DFT results

C<sub>10</sub>H<sub>6</sub>N<sub>2</sub>O<sub>4</sub> in P-1, nitrogen vacancy (V<sub>N</sub>), on the 2i (0.42, 0.03, 0.19) site; r²SCAN+rVV10 with HSE06 band edges; E(+/0) - E<sub>VBM</sub>: 0.11 eV; E<sub>CBM</sub> - E(+/0): 2.73 eV; E(0/−) - E<sub>VBM</sub>: 2.35 eV; E<sub>CBM</sub> - E(0/−): 0.48 eV
Cu3Au-type Mn<sub>3</sub>Ge, single platinum impurity atom; DFT (r2SCAN) (remark: it replaces Ge; with a chemical potential of -0.48 eV for the replaced atom); solution energy relative to the elemental solute: -1.19 eV